First-principles data

1. Ge dangling bond back-bonded to three Ge atoms near the GeO2/Ge(001) interface, 0.9 Å into the Ge from interface 1, total charge 0, reaction: Ge-H + H′2 → Ge-H′ + HH′: RPBE (remark: one path at one site in one model; not checked against measurements) ΔEIS relative to a lone neutral passivated DB and H2 gas 0.51 eV, energy of the transition state with respect to a lone neutral passivated site and a free H2 molecule 3.23 eV, product-state energy referenced to the isolated neutral passivated defect and gaseous H2 0.38 eV